Calculated properties

r2SCAN run on CoGaInLa2 (P4/mmm) finished: C11 = 98.9 GPa, C12 = 30.4 GPa, C13 = 36.2 GPa, C33 = 153 GPa, C44 = 26.8 GPa, C66 = 10.1 GPa
r2SCAN run on Ba4LaNb3O12 (Fmm2) finished: average net Bader charge per Ba atom = 1.58 e, average net Bader charge per La atom = 2.03 e, average net Bader charge per Nb atom = 2.60 e, average net Bader charge per O atom = -1.35 e
r2SCAN run on MgGa2S4 (magnesium thiogallate) (P-42m) finished: average QTAIM atomic volume of Mg = 6.4 Å3, average QTAIM atomic volume of Ga = 12.5 Å3, average QTAIM atomic volume of S = 30.6 Å3
r2SCAN+U run on K3Nb2O9Pu (P-3m1) finished: potassium 3p occupation number per atom = 5.9, occupied K 3p band center relative to the valence band maximum = -11.50 eV, plutonium 6d occupation number per atom = 1.6, occupied Pu 6d band center relative to the valence band maximum = -3.13 eV, plutonium 5f occupation number per atom = 4.6, occupied Pu 5f band center relative to the valence band maximum = -1.86 eV
r2SCAN+U shifted to the HSE06 gap run on NdMnO3 (neodymium manganite) (Pnma) (remark: 4f levels left out) finished: calculated onset–gap separation (E_onset − E_gap) = 0.98 eV, direct absorption onset at α = 10 μm⁻¹ = 2.78 eV, α_direct at λ = 589 nm = 0.047 per μm, ideal solar cell efficiency η (thickness L = 0.5 μm, direct absorption) = 7.7 %
r2SCAN run on O13Pb4Sb2Zr2 (Imm2) finished: antimony 5s occupation number per atom = 0.7, occupied Sb 5s band center relative to the valence band maximum = -8.01 eV, antimony 5p occupation number per atom = 1.0, occupied Sb 5p band center relative to the valence band maximum = -4.65 eV, oxygen 2p occupation number per atom = 5.0, occupied O 2p band center relative to the valence band maximum = -2.25 eV
r2SCAN run on Li7Sn2 (Cmmm) finished: real part of the dielectric constant at a wavelength of 633 nm = 6.3, absorptive part ε_2 of the complex permittivity for 633 nm light = 21
r2SCAN run on PtZn4 (Im-3m) finished: D(E_F) = 0.11 per eV per atom
r2SCAN run on Nb2SiZr (Cmcm) finished: volume = 18.4 Å³/atom
r2SCAN run on AlCuPdSc (F-43m) finished: optical absorption per unit volume of a small spherical particle in water between 400 and 700 nm = 27 μm²/μm³, optical absorption per unit volume of a small spherical particle in water between 700 and 1350 nm = 5.0 μm²/μm³
r2SCAN run on CaY2GaN (P4/mmm) finished: electric field gradient V_zz at Ca = -6.94 ×10²¹ V/m², electric field gradient asymmetry η at the calcium nucleus = 0.00, size of the Ca NMR quadrupolar coupling C_Q = 6.85 MHz, max. NQR freq. (Ca) = 1.47 MHz, electric field gradient V_zz at Y = -17.4 ×10²¹ V/m², electric field gradient asymmetry η at the yttrium nucleus = 0.10
r2SCAN+rVV10 run on KCuThSe2S (Cmcm) finished: electric field gradient V_zz at K = -0.23 ×10²¹ V/m², electric field gradient asymmetry η at the potassium nucleus = 0.55, size of the K NMR quadrupolar coupling C_Q = 0.328 MHz, max. NQR freq. (K) = 0.172 MHz, electric field gradient V_zz at Cu = 0.54 ×10²¹ V/m², electric field gradient asymmetry η at the copper nucleus = 0.85
r2SCAN run on Al3Cu2Sr2 (C2/m) finished: free-carrier plasma energy without interband screening = 4.27 eV, lowest of the three principal unscreened plasma energies = 3.54 eV, lowest plasmon energy = 11.85 eV, localised surface plasmon Q factor (−ε_1/ε_2) for 633 nm light = 0.21, solar absorptance of an opaque sample = 42 %, VLT (10 nm film) = 28 %
r2SCAN run on CoFeRh (I4mm) finished: λ_dip (reflectance) = 460 nm, dip reflectance = 55 %
r2SCAN+rVV10 run on LaSr4Te5 (I4/mmm) finished: average QTAIM atomic volume of Sr = 20.4 Å3, average QTAIM atomic volume of La = 25.7 Å3, average QTAIM atomic volume of Te = 50.7 Å3
r2SCAN run on BiCa2O6Pd (P21/c) finished: colour parameter L* = 58, colour parameter a* = -3, yellowness (b*) = -9, CIELAB chroma C* = 10
r2SCAN run on HfZrAs (Pnma) finished: interband imaginary permittivity ε″ at 3 eV = 14, interband imaginary permittivity ε″ at 5 eV = 10
r2SCAN run on Co2Ga (Pnma) finished: C11 = 286 GPa, C12 = 143 GPa, C13 = 52.0 GPa, C22 = 213 GPa, C23 = 150 GPa, C33 = 284 GPa
r2SCAN run on NdO2PmSe (P3m1) finished: m_h* (ab plane) = 0.63 m_e, hole effective mass along the c axis = 3.2 m_e
r2SCAN run on GaNi4Rh4 (I4/mmm) finished: real part of the dielectric constant at a wavelength of 633 nm = -18, absorptive part ε_2 of the complex permittivity for 633 nm light = 23
r2SCAN+rVV10 run on O7Sb2Te2 (C2/m) finished: D_calc = 5.79 g/cm³
r2SCAN+rVV10 run on C10H16Cl5Cu3N4Se2 (C2/c) finished: carbon 2p occupation number per atom = 2.7, occupied C 2p band center relative to the valence band maximum = -7.09 eV, selenium 4p occupation number per atom = 3.9, occupied Se 4p band center relative to the valence band maximum = -4.16 eV, chlorine 3p occupation number per atom = 5.6, occupied Cl 3p band center relative to the valence band maximum = -4.15 eV
r2SCAN+U+rVV10 run on I5MnNa2 (Cm) finished: magnetization = 0.16 T, spin polarization at the Fermi level = 77 %
r2SCAN+rVV10 run on C16H17ClO2Sn (Cc) finished: electron DOS effective mass = 7.2 m_e, conduction band effective density of states N_c at 300 K = 4.8e+20 cm⁻³, CB1–CB2 separation = 0.00 eV, hole eff. mass = 18 m_e, hole density-of-states effective mass = 11 m_e, valence band effective density of states N_v at 300 K = 9e+20 cm⁻³
r2SCAN run on Sr2NiAs3 (Fmmm) finished: interband imaginary permittivity ε″ at 3 eV = 6.3, interband imaginary permittivity ε″ at 5 eV = 6.0
r2SCAN run on CoRh2Ru (P4/mmm) finished: nearest-neighbour bond length d(Co–Rh) = 2.61 Å, nearest-neighbour bond length d(Ru–Rh) = 2.67 Å
r2SCAN run on Au2GaPdSc4 (R-3m) finished: bulk modulus B = 109 GPa
r2SCAN+rVV10 run on Au2SbSr2 (Immm) finished: real part of the dielectric constant at a wavelength of 633 nm = 3.8, absorptive part ε_2 of the complex permittivity for 633 nm light = 14
r2SCAN run on PtGe2 (platinum digermanide) (P21/c) finished: shear modulus = 35.8 GPa, Young's modulus E = 98.0 GPa, Poisson's ratio σ = 0.37, D_calc = 10.3 g/cm³, bulk modulus −V(∂P/∂V) = 120 GPa, universal anisotropy = 1.3
r2SCAN run on AsHoPt (P63/mmc) finished: volume = 19.8 Å³/atom
r2SCAN+U run on F8K2Ni3 (C2/m) finished: volume = 14.8 Å³/atom
r2SCAN run on H4K2Pt (P42/mnm) finished: electric field gradient V_zz at K = 0.72 ×10²¹ V/m², electric field gradient asymmetry η at the potassium nucleus = 0.00, size of the K NMR quadrupolar coupling C_Q = 1.04 MHz, max. NQR freq. (K) = 0.522 MHz